- the aqueous cleavage of the Si-N bond of SiF3-NHSiH3 (a cluster model of silicon nitride) by water (helped by acetic acid), 3 further explicit waters, etchant at 1 mol/L, associative path: r2SCAN-D4/SMD//B3LYP-D4 (remark: this method missed its lab check; ωB97M-V's Si-N barriers are far below those from measured etch rates) Gibbs energy barrier at 25 °C (largest rise from the reactants or any minimum reached first) 25.3 kJ/mol, log10 of the Eyring rate per bond in s⁻¹ (25 °C, 1 mol/L of etchant) 8.4
- aqueous Si-Si bond oxidation reaction Si(OH)$_3$-SiH$_3$ + HOCl (cluster model of silicon), +3 explicit H2O, 1 M etchant, 1-step oxidation: LC-ωPBE-D3(BJ)/SMD//B3LYP-D4 (remark: this method missed its lab check) Gibbs energy barrier at 25 °C (largest rise from the reactants or any minimum reached first) 78.5 kJ/mol, log10 of the Eyring rate per bond in s⁻¹ (25 °C, 1 mol/L of etchant) -1.0
- Si–N bond scission by aqueous HF/CH3COOH in the SiN_x model cluster Si(NH$_2$)$_3$-NH$_2$, 3 extra explicit H2O, [preassociated etchant] = 1 M, associative mechanism: r2SCAN-D4/SMD//B3LYP-D4 (remark: this method missed its lab check; ωB97M-V's Si-N barriers are far below those from measured etch rates) Gibbs energy barrier at 25 °C (largest rise from the reactants or any minimum reached first, even off the path) 38.9 kJ/mol, log10 of the Eyring rate per bond in s⁻¹ (25 °C, 1 mol/L of preassociated etchant) 6.0
- the aqueous cleavage of the Si-H bond of Si(OH)F2-H by OH⁻, 3 further explicit waters, etchant at 1 mol/L, associative path: r2SCAN-D4/SMD//B3LYP-D4 (remark: this method missed its lab check) Gibbs energy barrier at 25 °C (largest rise from the reactants or any minimum reached first) 58.5 kJ/mol, log10 of the Eyring rate per bond in s⁻¹ (25 °C, 1 mol/L of etchant) 2.5
- OH⁻-mediated Ga–P bond scission in the GaP model cluster Ga(OH)$_2$(H$_2$O)-PH$_2$ in water, 1 further explicit water, etchant at 1 mol/L, an alternative to the lowest path found, hydrolysis: LC-ωPBE-D3(BJ)/SMD//B3LYP-D4 (remark: this method missed its lab check; the metal has fewer neighbors than in many solids, so may react far more easily than its film; the metal may hold too few waters; with so few waters the separated reactants lie too high, so the etchant seems too reactive; ωB97M-V's barriers on metals are below measured ones) Gibbs energy barrier at 25 °C (largest rise from the reactants or any minimum reached first) 101.7 kJ/mol
- HF-assisted H$_2$O$_2$ oxidation of the Si-Si bond of the Si model cluster SiH$_2$(SiH$_3$)-SiH$_3$ in aqueous solution, one-step oxidation by 1 molar preassociated etchant with 3 added explicit waters: PBE0-D3(BJ)/SMD//B3LYP-D4 (remark: this method missed its lab check) Gibbs energy barrier at 25 °C (largest rise from the reactants or any minimum reached first) 114.5 kJ/mol, log10 of the Eyring rate per bond in s⁻¹ (25 °C, 1 mol/L of preassociated etchant) -7.3
- reaction of F⁻(aq) with the silicon nitride model cage Si$_4$(NH)$_6$ that breaks the Si–N bond of SiF-NH at one corner (remaining corners terminated with H), extra explicit waters: 3, etchant: 1 M, mechanism: associative: LC-ωPBE-D3(BJ)/SMD//B3LYP-D4 (remark: this method missed its lab check; ωB97M-V's Si-N barriers are far below those from measured etch rates) Gibbs energy barrier at 25 °C (largest rise from the reactants or any minimum reached first) 61.1 kJ/mol, log10 of the Eyring rate per bond in s⁻¹ (25 °C, 1 mol/L of etchant) 2.1
- the aqueous cleavage of the Si-O bond of Si(OH)3-OB(OH)3⁻ (a cluster model of borosilicate glass) by F⁻, 3 further explicit waters, etchant at 1 mol/L, an alternative to the lowest path found, associative path: r2SCAN-D4/SMD//B3LYP-D4 (remark: this method missed its lab check; continuum solvation is poor at so high a charge) Gibbs energy barrier at 25 °C (largest rise from the reactants or any minimum reached first) 72.5 kJ/mol
- aqueous wet-etch step in which water, with help from HF, breaks the Si-F bond of the fluorinated SiO$_2$ model cluster Si(OSiH$_3$)$_2$(OH)-F, plus 3 explicit H2O, etchant conc. 1 M, proceeding associatively on a path other than the lowest found: r2SCAN-D4/SMD//B3LYP-D4 (remark: this method missed its lab check) Gibbs energy barrier at 25 °C (largest rise from the reactants or any minimum reached first) 75.6 kJ/mol
- splitting of the silicon–nitrogen bond of SiF$_2$-NH in the SiF$_2$NH(SiH$_2$NH)$_2$ ring, a molecular model of silicon nitride, on reaction with OH⁻ in water, extra explicit waters: 3, etchant: 1 M, mechanism: associative: ωB97M-V/C-PCM//B3LYP-D4 (remark: this method missed its lab check; ωB97M-V's Si-N barriers are far below those from measured etch rates) Gibbs energy barrier at 25 °C (largest rise from the reactants or any minimum reached first) 50.6 kJ/mol, log10 of the Eyring rate per bond in s⁻¹ (25 °C, 1 mol/L of etchant) 3.9
- aqueous hydrolysis of the silicon–nitrogen bond by H2O in silicon nitride modeled as the Si(NH$_2$)$_2$(OH)-N(SiH$_3$)$_2$ cluster, in pure water, 3 extra waters treated explicitly, associative pathway other than the most favorable one found: DLPNO-CCSD(T)/CBS//B3LYP-D4 plus ωB97M-V/SMD solvation (remark: this method missed its lab check; ωB97M-V's Si-N barriers are far below those from measured etch rates) Gibbs energy barrier at 25 °C (largest rise from the reactants or any minimum reached first) 83.8 kJ/mol
- the aqueous oxidation of the Ge-Ge bond of Ge(GeH3)2F-GeH3 (a cluster model of germanium) by peracetic acid, 3 further explicit waters, etchant at 1 mol/L, one-step oxidation: PBE0-D3(BJ)/SMD//B3LYP-D4 (remark: this method missed its lab check; ωB97M-V's barriers for Ge and SiGe are far above those from measured etch rates) Gibbs energy barrier at 25 °C (largest rise from the reactants or any minimum reached first) 114.4 kJ/mol, log10 of the Eyring rate per bond in s⁻¹ (25 °C, 1 mol/L of etchant) -7.2
- Si–N bond-breaking reaction of Si(OH)$_3$-N(SiH$_3$)$_2$ (a cluster representing silicon nitride) with F⁻ and NH$_4$⁺ in water, 3 extra explicit H2O, [preassociated etchant] = 1 M, associative mechanism: r2SCAN-D4/SMD//B3LYP-D4 (remark: this method missed its lab check; ωB97M-V's Si-N barriers are far below those from measured etch rates) Gibbs energy barrier at 25 °C (largest rise from the reactants or any minimum reached first) 48.8 kJ/mol, log10 of the Eyring rate per bond in s⁻¹ (25 °C, 1 mol/L of preassociated etchant) 4.2
- splitting of the Si–Si linkage in SiH(SiH$_3$)$_2$-SiH$_3$ (a molecular model of silicon) by the combined action of HF and H$_3$O⁺ in water, 3 extra explicit H2O, [preassociated etchant] = 1 M, associative mechanism: r2SCAN-D4/SMD//B3LYP-D4 (remark: this method missed its lab check) Gibbs energy barrier at 25 °C (largest rise from the reactants or any minimum reached first) 152.4 kJ/mol, log10 of the Eyring rate per bond in s⁻¹ (25 °C, 1 mol/L of preassociated etchant) -13.9
- splitting of the Si–N linkage of Si(OSiH$_3$)$_3$-NHSiH$_3$ (a molecular model of silicon oxynitride) by a molecule of HF in aqueous media, extra explicit waters: 3, etchant: 1 M, mechanism: associative: ωB97M-V/C-PCM//B3LYP-D4 (remark: this method missed its lab check; ωB97M-V's Si-N barriers are far below those from measured etch rates) Gibbs energy barrier at 25 °C (largest rise from the reactants or any minimum reached first) 66.1 kJ/mol, log10 of the Eyring rate per bond in s⁻¹ (25 °C, 1 mol/L of etchant) 1.2
- the aqueous oxidation of the Ga-Sb bond of GaCl2(H2O)-SbH2 (a cluster model of GaSb) by H2O2, 3 further explicit waters, etchant at 1 mol/L, an alternative to the lowest path found, one-step oxidation: LC-ωPBE-D3(BJ)/SMD//B3LYP-D4 (remark: this method missed its lab check; the metal has fewer neighbors than in many solids, so may react far more easily than its film; the metal may hold too few waters; ωB97M-V's barriers on metals are below measured ones) Gibbs energy barrier at 25 °C (largest rise from the reactants or any minimum reached first) 137.8 kJ/mol
- HF-induced rupture of the Si–Si bond in the model silicon cluster Si(SiH$_3$)$_2$(OH)-SiH$_3$ in water with HCl present, 1 mol dm⁻³ preassociated etchant, 3 further water molecules treated explicitly, direct adduct-free route, not the lowest-lying one located: r2SCAN-D4/SMD//B3LYP-D4 (remark: this method missed its lab check) Gibbs energy barrier at 25 °C (largest rise from the reactants or any minimum reached first) 128.4 kJ/mol
- the aqueous cleavage of the Si-N bond of Si(NH2)2F-NHSiH3 (a cluster model of silicon nitride) by acid hydrolysis with H3O⁺, 1 further explicit water, etchant at 1 mol/L, an alternative to the lowest path found, associative path: ωB97M-V/C-PCM//B3LYP-D4 (remark: this method missed its lab check; with so few waters the separated reactants lie too high, so the etchant seems too reactive; ωB97M-V's Si-N barriers are far below those from measured etch rates) Gibbs energy barrier at 25 °C (largest rise from the reactants or any minimum reached first) 86.3 kJ/mol
- aqueous cleavage of the Si-O bond of Si(OH)3-OSi(OH)3 (a cluster model of SiO2) by water (helped by acetic acid), extra explicit waters: 3, etchant: 1 M, mechanism: associative: LC-ωPBE-D3(BJ)/SMD//B3LYP-D4 (remark: this method missed its lab check) Gibbs energy barrier at 25 °C (largest rise from the reactants or any minimum reached first) 81.8 kJ/mol, log10 of the Eyring rate per bond in s⁻¹ (25 °C, 1 mol/L of etchant) -1.5
- aqueous cleavage of the Si-N bond of Si(OSi(OH)3)(OH)2-NHSiH3 (a cluster model of nitride with silica on it) by HF, extra explicit waters: 3, etchant: 1 M, mechanism: associative: PBE0-D3(BJ)/SMD//B3LYP-D4 (remark: this method missed its lab check; ωB97M-V's Si-N barriers are far below those from measured etch rates) Gibbs energy barrier at 25 °C (largest rise from the reactants or any minimum reached first) 38.2 kJ/mol, log10 of the Eyring rate per bond in s⁻¹ (25 °C, 1 mol/L of etchant) 6.1
- OH⁻-mediated Ge–Si bond scission in the SiGe model cluster Ge(SiH$_3$)$_2$F-SiH$_3$ in water, extra explicit waters: 3, etchant: 1 M, mechanism: associative: ωB97M-V/C-PCM//B3LYP-D4 (remark: this method missed its lab check; ωB97M-V's barriers for Ge and SiGe are far above those from measured etch rates) Gibbs energy barrier at 25 °C (largest rise from the reactants or any minimum reached first) 118.4 kJ/mol, log10 of the Eyring rate per bond in s⁻¹ (25 °C, 1 mol/L of etchant) -7.9
- wet-etch step in which HF in water breaks the Si-N bond of the SiCN cluster model Si(OH)$_3$-N(CH$_3$)$_2$, extra explicit waters: 3, etchant: 1 M, mechanism: associative: ωB97M-V/C-PCM//B3LYP-D4 (remark: this method missed its lab check; ωB97M-V's Si-N barriers are far below those from measured etch rates) Gibbs energy barrier at 25 °C (largest rise from the reactants or any minimum reached first) 17.6 kJ/mol, log10 of the Eyring rate per bond in s⁻¹ (25 °C, 1 mol/L of etchant) 9.7
- aqueous etch step in which water breaks the Si-H bond of Si(SiH$_3$)$_3$-H (cluster model for silicon) with the aid of NH$_3$, extra explicit waters: 3, etchant: 1 M, mechanism: associative: ωB97M-V/SMD//B3LYP-D4 (remark: this method missed its lab check) Gibbs energy barrier at 25 °C (largest rise from the reactants or any minimum reached first) 108.9 kJ/mol, log10 of the Eyring rate per bond in s⁻¹ (25 °C, 1 mol/L of etchant) -6.3, log10 of the second-order Eyring rate constant per bond in L mol⁻¹ s⁻¹ (25 °C, dilute limit) -6.3
- aqueous-phase Si–H scission by OH⁻ in the SiH(SiH$_3$)$_2$-H cluster model of Si, extra explicit waters: 3, etchant: 1 M, mechanism: associative: ωB97M-V/SMD//B3LYP-D4 (remark: this method missed its lab check) Gibbs energy barrier at 25 °C (largest rise from the reactants or any minimum reached first) 65.7 kJ/mol, log10 of the Eyring rate per bond in s⁻¹ (25 °C, 1 mol/L of etchant) 1.3, log10 of the second-order Eyring rate constant per bond in L mol⁻¹ s⁻¹ (25 °C, dilute limit) 1.3
- the aqueous cleavage of the Si-O bond of Si(OH)3-OTi(OH)3 (a cluster model of a silicate of Ti) by H3PO4, 3 further explicit waters, etchant at 1 mol/L, associative path: PBE0-D3(BJ)/SMD//B3LYP-D4 (remark: this method missed its lab check; a lower path may exist; the metal has fewer neighbors than in many solids, so may react far more easily than its film; the metal may hold too few waters; forms with a further bridge, which can be much lower, were left out) Gibbs energy barrier at 25 °C (largest rise from the reactants or any minimum reached first) 69.7 kJ/mol, log10 of the Eyring rate per bond in s⁻¹ (25 °C, 1 mol/L of etchant) 0.6
- Si-N bond scission by aqueous HF in Si(NH$_2$)$_2$F-NHSiH$_3$ (a model cluster for Si3N4), plus 4 explicit H2O, etchant conc. 1 M, proceeding associatively on a path other than the lowest found: r2SCAN-D4/SMD//B3LYP-D4 (remark: this method missed its lab check; ωB97M-V's Si-N barriers are far below those from measured etch rates) Gibbs energy barrier at 25 °C (largest rise from the reactants or any minimum reached first) 59.2 kJ/mol
- aqueous-phase scission of the Si-O linkage by HF$_2$⁻ in the Si(CH$_3$)(OH)$_2$-OSiH$_3$ cluster representing an organosilicate low-κ dielectric, extra explicit waters: 3, etchant: 1 M, mechanism: associative: ωB97M-V/SMD//B3LYP-D4 (remark: this method missed its lab check) Gibbs energy barrier at 25 °C (largest rise from the reactants or any minimum reached first) 57.8 kJ/mol, log10 of the Eyring rate per bond in s⁻¹ (25 °C, 1 mol/L of etchant) 2.7, log10 of the second-order Eyring rate constant per bond in L mol⁻¹ s⁻¹ (25 °C, dilute limit) 2.7
- the aqueous cleavage of the Si-N bond of Si(CH3)(NH2)2-NHSiH3 (a cluster model of SiCN) by water (helped by H3PO4), 3 further explicit waters, etchant at 1 mol/L, an alternative to the lowest path found, associative path: ωB97M-V/SMD//B3LYP-D4 (remark: this method missed its lab check; ωB97M-V's Si-N barriers are far below those from measured etch rates) Gibbs energy barrier at 25 °C (largest rise from the reactants or any minimum reached first) 44.9 kJ/mol
- the aqueous cleavage of the Si-O bond of Si(CH3)3-OH (a cluster model of a low-k organosilicate) by F⁻, 3 further explicit waters, etchant at 1 mol/L, associative path: LC-ωPBE-D3(BJ)/SMD//B3LYP-D4 (remark: this method missed its lab check) Gibbs energy barrier at 25 °C (largest rise from the reactants or any minimum reached first) 105.7 kJ/mol, log10 of the Eyring rate per bond in s⁻¹ (25 °C, 1 mol/L of etchant) -5.7
- aqueous cleavage of the Sb-O bond of Sb(OH)2-OSb(OH)2 (a cluster model of the native oxide of a III-V compound of Sb) by acid hydrolysis with H3O⁺, plus 3 explicit H2O, etchant conc. 1 M, proceeding associatively on a path other than the lowest found: ωB97M-V/C-PCM//B3LYP-D4 (remark: this method missed its lab check; rough, as a constrained structure stands in for a saddle; probably too high, as the hydronium must stay beside the bond) Gibbs energy barrier at 25 °C (largest rise from the reactants or any minimum reached first) 41.6 kJ/mol
- the aqueous cleavage of the Si-Sn bond of SiF3-SnH3 (a cluster model of SiGeSn) by F⁻, 3 further explicit waters, etchant at 1 mol/L, an alternative to the lowest path found, associative path: r2SCAN-D4/SMD//B3LYP-D4 (remark: this method missed its lab check; rough, as a constrained structure stands in for a saddle) Gibbs energy barrier at 25 °C (largest rise from the reactants or any minimum reached first) 26.3 kJ/mol
- aqueous cleavage of the Si-O bond of Si(OH)2-O in the ring Si(OH)2O(SiH2O)4 (a cluster model of SiO2) by water (helped by H3PO4), extra explicit waters: 3, etchant: 1 M, mechanism: associative: PBE0-D3(BJ)/SMD//B3LYP-D4 (remark: this method missed its lab check) Gibbs energy barrier at 25 °C (largest rise from the reactants or any minimum reached first) 86.9 kJ/mol, log10 of the Eyring rate per bond in s⁻¹ (25 °C, 1 mol/L of etchant) -2.4